Simulation summary

alpha-SrSi2 / the RPA on two polymorphs (on r²SCAN's orbitals) / ΔE_RPA (this structure minus the other) 3 meV/atom